[GFN1-xTB (tight binding)] In2Ga3AlN6 (Pm): Θ_D (elastic) = 384.3 K
[PET-OMat-S (machine-learned potential)] TaVSi4 (P6222): Θ_D (elastic) = 584.0 K
[GFN1-xTB (tight binding)] Al2GaP2As (Cm): Θ_D (elastic) = 388.8 K
[PBEsol] AlInN2 (P3m1): Θ_D (elastic) = 528.8 K
[PBEsol] fcc nickel: Θ_D (elastic) = 518.8 K; vs experimental value: Debye temperature = 450 K (fcc)
[PBE] rock-salt hafnium nitride (Fm-3m) (remark: doubtful): Θ_D (elastic) = 491.1 K; vs experimental value: Debye temperature = 421 K (calorimetric)
[PET-MAD-S 1.6 (machine-learned potential)] In2Al2As3Sb (Pm): Θ_D (elastic) = 269.1 K
[PBEsol] Zr3Ge3N8 (Imm2): Θ_D (elastic) = 489.3 K
[PBE] alpha′-CoFe: Θ_D (elastic) = 490.5 K
[r2SCAN] TiPtAl2 (Fm-3m), on the lattice of TiNiAl2: Θ_D (elastic) = 447.2 K
[PET-OMat-S (machine-learned potential)] Ga3PSb2 (Imm2): Θ_D (elastic) = 283.6 K
[PBEsol] Heusler Ru2MnSn (remark: not the ground state): Θ_D (elastic) = 412.9 K
[LDA] La2SSe2 (P-6m2): Θ_D (elastic) = 154.1 K
[LDA] Cd2Hg2ZnTe5 (Imm2): Θ_D (elastic) = 155.3 K
[LDA] hafnium diselenide (HfSe2) (Pa-3): Θ_D (elastic) = 244.7 K
[LDA] K2ClF (P4/mmm): Θ_D (elastic) = 286.7 K
[PET-OMat-S (machine-learned potential)] GaAl2Sb2As (Imm2): Θ_D (elastic) = 289.9 K
[PBEsol] YNb (P-6m2): Θ_D (elastic) = 212.4 K
[WC] Zn2SeTe (R3m): Θ_D (elastic) = 231.4 K
[PBE] MgGeO3 (C2/m): Θ_D (elastic) = 583.8 K
[PBEsol] K2BiSbTe4 (C2/m): Θ_D (elastic) = 173.5 K
[PBE] Sc3GaAlN5 (R3m): Θ_D (elastic) = 758.2 K
[vdW-DF-C09] AuNiBi2 (P-3m1): Θ_D (elastic) = 175.1 K
[r2SCAN] strontium cerate (SrCeO3) (P3m1): Θ_D (elastic) = 318.4 K
[PBEsol] MgZnAsI (P3m1): Θ_D (elastic) = 159.2 K
[PBE] HfZrCN (P4/mmm): Θ_D (elastic) = 612.5 K
[rev-vdW-DF2] lead metastannate (PbSnO3) (P4mm), on the lattice of PbTiO3: Θ_D (elastic) = 376.2 K
[PBEsol] VPtSi (F-43m): Θ_D (elastic) = 309.7 K
[PBE] Pd3Fe (Pm-3m), on the lattice of Ni3Fe: Θ_D (elastic) = 516.9 K
[PBE] Sr2HfSnO6 (P4/m): Θ_D (elastic) = 502.8 K
[PBEsol] Zr2RhAuSn2 (R3m): Θ_D (elastic) = 305.7 K
[PET-OMat-S (machine-learned potential)] MnGeS2 (C2/m): Θ_D (elastic) = 362.2 K